Computed values

r2SCAN meta-GGA predicts that SrB2O4 (strontium metaborate) in #66 has a formation energy per atom of -2.85 eV atom⁻¹.
optB86b-vdW predicts that Ru3Ni3GeSi5 in #99 has a formation energy per atom of -0.39 eV atom⁻¹.
r2SCAN+rVV10 predicts that Fe4Pt3Ni in #47 (remark: doubtful: it includes the strain energy of another functional's geometry) has a formation energy per atom of -0.28 eV atom⁻¹.
DFT (PBEsol) predicts that Ta2CN in #141 has a formation energy per atom of -0.89 eV atom⁻¹.
r2SCAN+rVV10 predicts that Ir3Au5 in #123 (remark: doubtful: it includes the strain energy of another functional's geometry) has a formation energy per atom of 0.42 eV atom⁻¹.
r2SCAN+rVV10 predicts that YInMn2O7 in #74 has a formation energy per atom of -2.53 eV atom⁻¹.
MACE-MPA-0 (machine-learned potential) gives Nb2Co2GaSb in #122 a formation energy per atom of -0.30 eV atom⁻¹.
DFT-LDA predicts that RuCuAl4 in #12 has a formation energy per atom of -0.37 eV atom⁻¹.
HSE06 hybrid DFT predicts that HgSnBi2 in #59 (remark: doubtful: it includes the strain energy of another functional's geometry) has a formation energy per atom of 0.11 eV atom⁻¹.
BEEF-vdW gives Na5PO4Te in P4/nmm a formation energy per atom of -1.87 eV atom⁻¹.
DFT (PBEsol) predicts that In4Al3As6Sb in #160 has a formation energy per atom of -0.24 eV atom⁻¹.
optB88-vdW predicts that Rb2SnPo2 in #72 has a formation energy per atom of -0.71 eV atom⁻¹.
DFT (PBEsol) gives Mo5Sb4 in I4/m a formation energy per atom of 0.03 eV atom⁻¹.
N12 predicts that Ti5W3C2N2 in #5 (remark: doubtful: it includes the strain energy of another functional's geometry) has a formation energy per atom of -0.69 eV atom⁻¹.
HSE06 hybrid DFT predicts that pyrochlore bismuth pyrostannate has a formation energy per atom of -1.47 eV atom⁻¹.
r2SCAN meta-GGA gives AuZn2Ge in P4/mmm a formation energy per atom of 0.07 eV atom⁻¹.